{"compound": "Si: the Si(001) surface with 3 Ge added, structure 6394f3", "method": "PBEsol", "energy from the start [eV]": -0.36}
{"compound": "m-HfO2(−111) slab with 3 extra F and 3 extra H (model 037287)", "method": "PBEsol", "energy from the start [eV]": -1.61}
{"compound": "SiC: 4H-SiC with 3 O added, structure 625188", "method": "PBEsol", "energy from the start [eV]": 2.65}
{"compound": "AlN: AlN with 1 Ge added, and 1 Al and 2 N removed, in charge state −1, structure 2dc82c", "method": "PBEsol", "energy from the start [eV]": -1.69}
{"compound": "GaN: GaN with 1 C, 1 Ga and 1 O added, and 2 N removed, in charge state +1, structure b491dc", "method": "PBEsol", "energy from the start [eV]": 2.49}
{"compound": "Ge: germanium with 1 B, 1 Sn and 2 H added, and 3 Ge removed, in charge state −1, structure beee15", "method": "PBEsol", "energy from the start [eV]": 0.14}